Simulation summary

[LAK on r²SCAN geometries] low-density a-InGaZnO4 (ρ = 5.24 g/cm³), Ga atom (with a share of the trapped electrons; neighbours O at 1.86, 1.87 and 1.92 Å; nearest metal Ga at 2.44 Å; 1.45 Å from the defect) at an O vacancy (charge 0; the missing O was bonded to 2 Ga and 1 Zn; nearest metals Ga at 1.5 Å, Ga at 1.6 Å, Zn at 1.9 Å, Zn at 3.1 Å and Ga at 3.7 Å) (remark: such values missed their lab check; a learned potential made the glass): ⁷¹Ga quadrupole coupling constant (C_Q) = 18.5 MHz, EFG asymmetry parameter η = 0.75